Crystal  Space group  Method  Calculated band gap [eV]
orthorhombic Cs₆Li₅AlAs₂Te₂Se₂  Pccm  hybrid DFT (HSE06)  2.36
TaSb3O10  P1  DFT (r2SCAN)  2.38
rhombohedral Zn₄Mn₃Ti₃O₁₆  R32  hybrid DFT (HSE06)  3.77
orthorhombic Zn₅Al₁₈O₃₂  Cmm2  hybrid DFT (HSE06)  5.73